With CCSD(T)//ωB97X-D3(BJ), we obtain for the gas-phase ion-pair formation e⁻ + YH(NMe2)2 → YH(NMe2)⁻ + NMe2⁺ (rearranged) + e⁻ (remark: not checked against measurements) a thermochemical threshold energy at 0 K of 8.54 eV.